Computed values

[r2SCAN+rVV10] Ge(111):H (1 H per top Ge), etch step (*Ge)3GeH + H2O(g) + H2O(g) → (*Ge)3Ge(OH) + H2(g) + H2O(g) (H2O replacing H, with a second H2O as the proton's relay), periodic slab with a lateral area of 1.25 nm² (remark: not checked against measurements): energy of co-adsorption of both molecules prior to reaction (exothermic negative) = -0.54 eV, ΣE(isolated products) − ΣE(isolated reactants) = -0.03 eV, reaction energy ΔE_r (free reactants to adsorbed products, desorption excluded) = -0.42 eV, ΔE_des for removal of both gas-phase products = 0.39 eV
[ωB97M-V//PBE0-D3(BJ)] gas-phase reaction S(OiPr)2 → S(OiPr) + OiPr (remark: not checked against measurements): bond dissociation enthalpy, ΔH_298 = 272.2 kJ mol⁻¹, reaction Gibbs energy, Δ_rG, at T = 298 K and p = 1 bar = 212 kJ mol⁻¹, reaction Gibbs energy, Δ_rG, at T = 500 K and p = 1 bar = 169 kJ mol⁻¹, reaction Gibbs energy, Δ_rG, at T = 700 K and p = 1 bar = 127 kJ mol⁻¹
[harmonic transition-state theory on r2SCAN+rVV10//rev-vdW-DF2] CH2C(NH)NH2(ads) → CH2C(N)NH2(ads) + H(ads) on NiSi(111) with mixed Ni/Si termination (remark: the same calculation in rev-vdW-DF2 missed its lab check on barriers): log10 of the forward rate constant in s⁻¹ at 200 °C = 2.1, log10 of the forward rate constant in s⁻¹ at 300 °C = 4.1, log10 of the forward rate constant in s⁻¹ at 400 °C = 5.5, log10 of the backward rate constant in site⁻¹ s⁻¹ at 300 °C and unit coverages = -2.1
[r2SCAN+rVV10] cluster of 6 Bi atoms on Ru(0001), most stable structure located, not reacted with the substrate (remark: this method missed its lab check; a larger cell may hold a lower, longer shape): E_b = [n E_adatom/slab − E_cluster/slab − (n − 1) E_slab]/n = -0.02 eV, ΔE for detaching one adatom to infinite separation on the surface = -0.27 eV, binding energy per atom relative to free atoms (positive = bound) = 4.27 eV, fragmentation energy into adsorbed clusters of 4 and 2 atoms = -0.44 eV, fragmentation energy into adsorbed clusters of 3 and 3 atoms = -0.52 eV
[r2SCAN with semicore states] amorphous In-Ga-Zn oxide (In:Ga:Zn = 1:2:1), O atom (bonded to 1 Ga and 3 Zn at 1.86 to 2.14 Å), defect-free, quenched sample 1 (remark: such values missed their lab check; a learned potential made the glass): nuclear quadrupole coupling constant C_Q of ¹⁷O = -2.46 MHz
[RPBE] atomic O adsorbed on clean Co(0001), coverage of 1.19 nm⁻²: shortest O-Co bond length between adsorbate and surface = 1.87 Å
[CCSD(T)//PBE0-D3(BJ)] gas-phase reaction Zn(vinyl)Cl → ZnHCl + C2H2 (remark: not checked against measurements): ΔH_298K for the reaction = 163.2 kJ mol⁻¹
[ωB97X-D3(BJ)] gaseous In(SiH3)⁺, doublet, cation of: (silyl)indium: charge on the In atom from Hirshfeld population analysis (HPA) = 0.72 e, Hirshfeld partial charge on the silyl ligand = 0.28 e, unpaired spin population on indium from Hirshfeld analysis = 0.51, Hirshfeld-partitioned spin population of the silyl substituent = 0.49
[transition-state theory on rev-vdW-DF2//r2SCAN+rVV10] a-Al2O3 (7.2 OH/nm²), MoOF4 adsorbed on a full inhibitor layer of acetic acid (bound by AcOH + OH* → C2H3O2* + H2O; 5.4 per nm²), less one molecule per cell,, lateral cell area: 1.11 nm² (remark: not checked against measurements; a better pose may have been missed; one patch of a glass that a learned potential made; the reference layer relaxed to a lower form; the slab has a lower form; with estimated vibrations): Arrhenius activation energy for molecular desorption (400 °C) = 0.82 eV, log10 of the rate constant for non-dissociative desorption in s⁻¹ at 250 °C = 10.0, log10 of the rate constant for non-dissociative desorption in s⁻¹ at 400 °C = 11.8, log10 of the rate constant for non-dissociative desorption in s⁻¹ at 550 °C = 12.9
[r²SCAN] TiN (space group Fm-3m), Fe on Ti's site: net Bader charge of iron = 1.24 e, μ(Fe) = 3.27 μB, relaxation volume ΔV_rel = -0.2 Å³, minimum Fe-N distance = 2.15 Å
[transition-state theory on ωB97M-V//r2SCAN+rVV10] a-SiO2 (4.1 OH/nm²), HfCl4 adsorbed on a full inhibitor layer of trimethoxy(propyl)silane (bound by Si(nPr)(OMe)3 + H* → SiC5H13O2* + CH4O; 2.8 per nm²), less one molecule per cell,, supercell area 1.45 nm², p_gas = 10 Pa (remark: not checked against measurements; one patch of a glass that a learned potential made; the slab has a lower form; with estimated vibrations): log₁₀ of the equilibrium fractional surface coverage of the undissociated molecule at 250 °C, reactions excluded = -0.4
[harmonic transition-state theory on RPBE//rev-vdW-DF2] H-elimination step cyclo[CH(CH2CH3)CH2CH2CH2CH2]* → cyclo[C(CH2CH3)CH2CH2CH2CH2]* + H* on an Ni(111) slab: log10 of the backward rate constant in site⁻¹ s⁻¹ at 300 °C and unit coverages = 8.8, log₁₀ of the surface reaction probability per collision from the gas phase at 300 °C = -19.3
[r²SCAN] Sc-substituted wurtzite GaN (33.3% cation-site substitution), stress-free, one Ga32Sc16N48 SQS, most favourable unconstrained ferroelectric reversal path identified in a cell of 48 f.u. (remark: not checked against measurements): polarization switching barrier = 83.5 meV per formula unit
[PBE0-D3(BJ)//ωB97X-D3(BJ)] the gas-phase dissociation RuCl2(CO)2 → RuCl2(CO) + CO (remark: not checked against measurements): ΔE_diss(0 K) = 1.69 eV
[r²SCAN] substitutional F on the O site in amorphous In-Ga-O (In:Ga = 3:1), on O site, pre-defect bond distances 1.85 Å to Ga and 2.17/2.31/2.32 Å to In (remark: a learned potential made the glass; not checked against measurements; one site in one model): O-vacancy filling reaction energy vs. ½F2 (q_empty = 0, q_filled = +1, E_F at CBM, favorable below zero) = -4.76 eV, O-vacancy filling reaction energy vs. ½F2 (q_empty = +2, q_filled = +1, E_F at CBM, favorable below zero) = -4.47 eV
[ωB97M-V//ωB97X-D3(BJ)] gas-phase abstraction reaction of H atoms with AlF3 to give AlF2 and HF (remark: this method missed its lab check on activation energies; the saddle lies below the separated products): activation enthalpy at 298 K relative to the separated reactants on the doublet surface = 78.6 kJ mol⁻¹
[LC-ωPBE-D3(BJ)/SMD//B3LYP-D4] Ga-O bond-breaking step in the aqueous HF etching of In, Ga, Zn or Sn oxide (e.g. IGZO or ITO, modeled by the Ga(OH)2(H2O)-OZn(OH)(H2O)2 cluster), 3 additional explicit water molecules, 1 M etchant, pathway in which the metal first binds the incoming group (remark: this method missed its lab check; the change with temperature is unreliable; the metal has fewer neighbors than in many solids, so may react far more easily than its film; the metal may hold too few waters; ωB97M-V's barriers on metals are below measured ones; forms with a further bridge, which can be much lower, were left out): base-10 logarithm of the per-bond Eyring rate in s⁻¹ at 80 °C and an etchant concentration of 1 mol L⁻¹ = 8.6
[r2SCAN+rVV10] substrate-free HfO2 film with a thickness of 6 cation layers, cut parallel to the (001) plane of the polar Pca21 crystal, polar axis [001], 1×2 slab with 2 OH⁻ added to the positively poled face and 2 H⁺ to the negatively poled face, 2 Hf replaced by Nd and 1 O removed per 52 Å² cell, Nd in the outermost cation layer of the positively poled face (remark: this method missed its lab check; the doped film is only metastable with the dopants in the middle): segregation energy from the film's middle (negative if favorable) = -0.713 eV per Nd
[r2SCAN-D4//ωB97X-D3(BJ)] RuO2F + O⁻ channel of DEA to gaseous RuO3F (remark: not checked against measurements): thermochemical reaction threshold ΔE(0 K) = 2.37 eV
[rev-vdW-DF2//r2SCAN+rVV10] YF3(010), ligand transfer F* + Hhfac → hfac* + HF, which hands hfac to a top Y atom (originally bonded to 8 F), lateral cell area of 1.66 nm² (remark: not checked against measurements; the product has a lower form): energy change of reaction, separated reactants to products after desorption = 0.33 eV, product desorption energy = 0.74 eV
[r2SCAN+rVV10] F2 adsorbed on bare Cu(111), coverage 1.14 per nm², reacted: split into 2 × F (on Cu), 1 F-F bond opened: QTAIM net charge on the adsorbate's original atoms = -1.42 e, ΔΦ = 0.36 eV
[RPBE//rev-vdW-DF2] O2 on O-precovered Rh(111) (6.0 O/nm²), simulation cell of 1.01 nm² in the surface plane (remark: the same calculation in rev-vdW-DF2 missed its lab check on clean surfaces; an adsorbed state may be short-lived): coverage-induced change in adsorption energy from the clean surface (positive if weaker) = 0.47 eV
[r2SCAN on r2SCAN+rVV10 geometries] amorphous organosilica (SiCOH) with a quarter of its siloxane linkages replaced by Si-CH2-Si (represented by Si32C16O48H32), reaction Si-O + HBr → Si-Br + H-O of one molecule with one Si-O bond, one bond chosen as representative, 1.62 Å long, coordination 4 O at the attacked Si and 2 Si at the leaving O, angle at that O 144° (remark: not checked against measurements; the glass is a bond-switching model): relative energy ΔE of the reactant complex (free gas + empty glass = 0) = 0.55 eV
[r²SCAN] 4H-silicon carbide (space group P63mc), N–O defect pair (N_{C}–O_{i}), 4H polytype, charge +1, Cs symmetry, local vibrational mode: the highest of 2, an asymmetric C-O-Si stretch: fractional contribution of the defect's oxygen atom to the kinetic energy of the mode = 0.68, fraction of the mode's kinetic energy on a C atom 1.42 Å from the defect's O atom = 0.23, fraction of the mode's kinetic energy on a Si atom 1.59 Å from the defect's O atom = 0.08, polar angle θ of the displacement relative to c (defect O) = 70 degrees